Calculated properties

PBEsol on HSE06 geometries predicts that a vacancy of Ga next to interstitial H in zinc-blende GaAs in F-43m (charge -1, spin 1/2, about Cs symmetry) (remark: probably depends on the cell's size) has a total spin-up minus spin-down population of the As atoms of 0.81 electrons, a total spin-up minus spin-down population of the Ga atoms of 0.17 electrons and a total spin-up minus spin-down population of the H atoms of 0.01 electrons. DD-PBE0 on HSE06 geometries predicts that arsenic on the silicon site in β-silicon nitride in No. 176 (net charge 0, electron spin 1/2, roughly Cs local symmetry) (remark: this charge is never the stable one) has a total spin-up minus spin-down population of the As atoms of 0.30 electrons, a total spin-up minus spin-down population of the N atoms of 0.61 electrons and a total spin-up minus spin-down population of the Si atoms of 0.09 electrons. HSE06 predicts that the carbon-arsenic pair (C<sub>i</sub>–As<sub>Si</sub>) in Si (silicon) (net charge 0, electron spin 1/2, roughly Cs local symmetry) (remark: sensitive to the k-mesh) has a total spin-up minus spin-down population of the As atoms of -0.01 electrons, a total spin-up minus spin-down population of the C atoms of 0.63 electrons and a total spin-up minus spin-down population of the Si atoms of 0.38 electrons. DD-PBE0 on HSE06 geometries predicts that arsenic on the oxygen site in ZnO (zinc oxide) (charge state +1, total spin 1, approximate point group C1) has a total spin-up minus spin-down population of the As atoms of 1.10 electrons, a total spin-up minus spin-down population of the O atoms of 0.55 electrons and a total spin-up minus spin-down population of the Zn atoms of 0.35 electrons. r2SCAN on HSE06 geometries predicts that the carbon-arsenic pair (C<sub>i</sub>–As<sub>Si</sub>) in 4H-silicon carbide (polytype: 4H, defect charge: 0, total spin: 1/2, Si site: hexagonal, approx. defect point group: Cs) has a total spin-up minus spin-down population of the As atoms of 0.01 electrons, a total spin-up minus spin-down population of the C atoms of 0.84 electrons and a total spin-up minus spin-down population of the Si atoms of 0.15 electrons. DD-PBE0 on HSE06 geometries gives the phosphorus-arsenic pair (P<sub>Si</sub>–As<sub>Si</sub>) in α-quartz silica (spin-1/2 center with charge -1 and roughly C1 symmetry) (remark: this charge is never the stable one) a total spin-up minus spin-down population of the As atoms of 0.70 electrons, a total spin-up minus spin-down population of the O atoms of 0.28 electrons, a total spin-up minus spin-down population of the P atoms of 0.00 electrons and a total spin-up minus spin-down population of the Si atoms of 0.02 electrons. HSE06 gives arsenic on the zirconium site in monoclinic zirconia (spin-1/2 center with charge 0 and roughly C1 symmetry) (remark: this charge is never the stable one) a total spin-up minus spin-down population of the As atoms of 0.35 electrons, a total spin-up minus spin-down population of the O atoms of 0.63 electrons and a total spin-up minus spin-down population of the Zr atoms of 0.02 electrons. DD-PBE0 on HSE06 geometries gives arsenic on the nitrogen site in GaN (gallium nitride) (spin-1/2 center with charge +1 and roughly C1 symmetry) a total spin-up minus spin-down population of the As atoms of 0.37 electrons, a total spin-up minus spin-down population of the Ga atoms of 0.11 electrons and a total spin-up minus spin-down population of the N atoms of 0.52 electrons. DD-PBE0 on HSE06 geometries gives the arsenic–vacancy pair (V<sub>C</sub>–As<sub>C</sub>) in cubic diamond (carbon) (0 charge state, S = 1/2, approximate C2h symmetry) a total spin-up minus spin-down population of the As atoms of 0.00 electrons and a total spin-up minus spin-down population of the C atoms of 1.00 electrons.